Simulation summary

crystal	symmetry	case	functional	E_surf [J/m^2]
Sc5SiTe4 (100) surface	I4/m	13.6 Å film	r2SCAN meta-GGA	0.86